BeNiMg2Ge2 in P-4m2 by r²SCAN → cell volume per atom 15.3 Å³ per atom